compound, case, method, remark, result
non-crystalline Ta2O5 carrying 4.7 OH per nm² of surface, "C atom (in C8H20N2OTa; bonded to 2 H, N and C; C-N 1.46 Å, C-C 1.52 Å) of the adsorbed product of the step O-Ta(NtBu)(NEt2)2* + H2O → O-Ta(NtBu)(NEt2)(OH)* + HNEt2 (earlier: Ta(NtBu)(NEt2)3 binds at O-H and loses NEt2 as HNEt2), adsorbate coverage of 0.79 per nm²", r2SCAN on r2SCAN+rVV10 geometries, "one small patch, and a learned potential made the glass; the surface is metastable, as it has a lower form; the product may have lower forms", "Bader charge of C (ground state) 0.41 e; Bader charge of C (with the core hole, counting its charge) -0.74 e; adsorbate's gain of Bader electrons with the core hole (which overstates the charge transfer) 0.09"
amorphous Al2O3 with 7.2 OH per nm², "C atom (bonded to 3 H and C; one of 4 alike) of intact adsorbed Hf(OEt)4, coverage 0.45 per nm²", r2SCAN on r2SCAN+rVV10 geometries, "one small patch, and a learned potential made the glass; the surface is metastable, as it has a lower form; a bond of the surface opens", "Bader charge of C (ground state) -0.03 e; Bader charge of C (with the core hole, counting its charge) -1.12 e; adsorbate's gain of Bader electrons with the core hole (which overstates the charge transfer) 0.07; range of the initial-state C 1s shifts over the like atoms (highest less lowest) 0.11 eV"
non-crystalline InGaZnO4 carrying 6.9 OH per nm² of surface, "C atom (in C2H5Ga; bonded to 3 H and C) of the adsorbed product of the step O-H* + O-GaEt2* → (O)2GaEt* + C2H6 (earlier: GaEt3 binds at O-H and loses Et as C2H6), adsorbate coverage of 0.86 per nm²", r2SCAN on r2SCAN+rVV10 geometries, "one small patch, and a learned potential made the glass; the surface is metastable, as it has a lower form; the product may have lower forms", "Bader charge of C (ground state) 0.01 e; Bader charge of C (with the core hole, counting its charge) -1.08 e; adsorbate's gain of Bader electrons with the core hole (which overstates the charge transfer) 0.15"
hydroxylated m-ZrO2(-111) at a bridging OH coverage of 4.5 nm⁻², "C atom (bonded to 3 H and C; one of 3 alike) of intact adsorbed tBuCOOH, adsorbate coverage of 0.75 per nm²", r2SCAN on r2SCAN+rVV10 geometries, "at best metastable, as a reacted form is lower", "Bader charge of C (ground state) -0.02 e; Bader charge of C (with the core hole, counting its charge) -1.10 e; adsorbate's gain of Bader electrons with the core hole (which overstates the charge transfer) 0.08; range of the initial-state C 1s shifts over the like atoms (highest less lowest) 0.29 eV"